First-principles data

[r²SCAN] CInYb3 in #221 (remark: doubtful: two programs disagree under PBEsol): a-axis lattice constant = 4.977 Å, mean nearest-neighbor separation = 2.695 Å
[r²SCAN] Co3Mn2Sn in #164: mean atomic volume = 12.7 A^3/atom
[HSE06] MnCN2 (manganese carbodiimide) in #194 (remark: not the ground state): formation energy per atom = -0.28 eV atom⁻¹
[LDA] SbSrZr in #139, ε_biax = +2.4% in the (001) plane: mean atomic volume = 28.4 A^3/atom